{"compound": "Co3BaO6", "space_group": "#176", "system": "transition: Néel", "method": "r2SCAN linear response", "paramagnetic Curie temperature θp from linear-response theory [K]": 86, "magnon bandwidth from linear-response theory [meV]": 62, "linear-response magnon speed [km s⁻¹]": 4.2}
{"compound": "inverse spinel Fe2MgO4", "space_group": "#74", "system": "transition: Curie", "method": "r2SCAN linear response", "paramagnetic Curie temperature θp from linear-response theory [K]": -1232, "magnon bandwidth from linear-response theory [meV]": 131}
{"compound": "HfMnCo2H", "space_group": "Immm", "system": "transition: Curie", "method": "PBE linear response", "paramagnetic Curie temperature θp from linear-response theory [K]": 586}
{"compound": "CuAu-I-type PtMn", "system": "transition: Néel", "method": "PBE linear response", "paramagnetic Curie temperature θp from linear-response theory [K]": -901, "magnon bandwidth from linear-response theory [meV]": 230, "linear-response magnon speed [km s⁻¹]": 51.6}
{"compound": "MnRbP", "space_group": "#129", "system": "transition: Néel", "method": "r2SCAN linear response", "paramagnetic Curie temperature θp from linear-response theory [K]": -2278, "magnon bandwidth from linear-response theory [meV]": 136}
{"compound": "BeFe4B", "space_group": "#124", "system": "transition: Curie", "method": "PBE linear response", "paramagnetic Curie temperature θp from linear-response theory [K]": 1363, "magnon bandwidth from linear-response theory [meV]": 687, "spin wave stiffness coefficient calculated by the linear-response method [meV Å²]": 241}
{"compound": "Co4MnLu", "space_group": "#65", "system": "transition: Curie", "method": "PBE linear response", "paramagnetic Curie temperature θp from linear-response theory [K]": 1077, "magnon bandwidth from linear-response theory [meV]": 691, "spin wave stiffness coefficient calculated by the linear-response method [meV Å²]": 323}
{"compound": "Mn2CsN2", "space_group": "#139", "system": "transition: Néel", "method": "PBE linear response", "paramagnetic Curie temperature θp from linear-response theory [K]": -3608}
{"compound": "CaOs2O6", "space_group": "P-31m", "system": "transition: Néel", "method": "r2SCAN linear response", "paramagnetic Curie temperature θp from linear-response theory [K]": -1036, "magnon bandwidth from linear-response theory [meV]": 159, "linear-response magnon speed [km s⁻¹]": 57.4}
{"compound": "MnLiP", "space_group": "#129", "method": "r2SCAN linear response", "paramagnetic Curie temperature θp from linear-response theory [K]": -3882}
{"compound": "KCuMnSe2", "space_group": "Cccm", "system": "transition: Néel", "method": "r2SCAN linear response", "paramagnetic Curie temperature θp from linear-response theory [K]": -997, "magnon bandwidth from linear-response theory [meV]": 101, "linear-response magnon speed [km s⁻¹]": 45.9}
{"compound": "NiNa2F5", "space_group": "#71", "system": "transition: Néel", "method": "r2SCAN linear response", "paramagnetic Curie temperature θp from linear-response theory [K]": -388, "magnon bandwidth from linear-response theory [meV]": 288, "linear-response magnon speed [km s⁻¹]": 168.9}